Within r2SCAN, LaHf2N3 [P-3m1, No. 164] is found to have a visible light transmittance of a 10 nm film of 72 %, a spectral width of the hyperbolic regime of 0.00 eV and a mean ε2 over 800–2500 nm (interband only, no Drude term) of 32.

Within r2SCAN, ScNi2Au [P4/mmm, No. 123] is found to have a visible light transmittance of a 10 nm film of 14 %, a spectral width of the hyperbolic regime of 0.00 eV and a mean ε2 over 800–2500 nm (interband only, no Drude term) of 27.

Within r2SCAN+rVV10, Na2SnBr5 [Cmcm, No. 63] is found to have a visible light transmittance of a 10 nm film of 88 %, a spectral width of the hyperbolic regime of 0.56 eV and a mean ε2 over 800–2500 nm (interband only, no Drude term) of 0.14.

LaCuBN [P4/nmm, No. 129] was studied in r2SCAN, where its visible light transmittance of a 10 nm film equals 67 %, its spectral width of the hyperbolic regime equals 0.00 eV and its mean ε2 over 800–2500 nm (interband only, no Drude term) equals 18.

CsNb6S8 [P-3, No. 147] was studied in r2SCAN, where its visible light transmittance of a 10 nm film equals 30 %, its spectral width of the hyperbolic regime equals 0.48 eV and its mean ε2 over 800–2500 nm (interband only, no Drude term) equals 5.7.

Within r2SCAN, Ru4Al3Si [P4/mmm, No. 123] is found to have a visible light transmittance of a 10 nm film of 58 %, a spectral width of the hyperbolic regime of 0.00 eV and a mean ε2 over 800–2500 nm (interband only, no Drude term) of 6.9.

Within r2SCAN, Sr2SbO2Se2 [C2/m, No. 12] is found to have a visible light transmittance of a 10 nm film of 62 %, a spectral width of the hyperbolic regime of 0.78 eV and a mean ε2 over 800–2500 nm (interband only, no Drude term) of 0.00.

Within r2SCAN, Ca3Au [P21/m, No. 11] is found to have a visible light transmittance of a 10 nm film of 51 %, a spectral width of the hyperbolic regime of 0.00 eV and a mean ε2 over 800–2500 nm (interband only, no Drude term) of 30.

Ca3Ag2 [P4/mbm, No. 127] was studied in r2SCAN, where its visible light transmittance of a 10 nm film equals 51 %, its spectral width of the hyperbolic regime equals 0.00 eV and its mean ε2 over 800–2500 nm (interband only, no Drude term) equals 36.

Within r2SCAN, BaCu2Ga [R-3m, No. 166] is found to have a visible light transmittance of a 10 nm film of 45 %, a spectral width of the hyperbolic regime of 0.00 eV and a mean ε2 over 800–2500 nm (interband only, no Drude term) of 18.

Sr2ScS3 [P-3m1, No. 164] was studied in r2SCAN, where its visible light transmittance of a 10 nm film equals 94 %, its spectral width of the hyperbolic regime equals 0.54 eV and its mean ε2 over 800–2500 nm (interband only, no Drude term) equals 5.5.

Within r2SCAN+rVV10, SbSe2 [P-3m1, No. 164] is found to have a visible light transmittance of a 10 nm film of 49 %, a spectral width of the hyperbolic regime of 0.14 eV and a mean ε2 over 800–2500 nm (interband only, no Drude term) of 2.8.